First-principles data

At the r2SCAN level, Y7ScO12 [I2_12_12_1] shows a volume of 14.5 Å³/atom.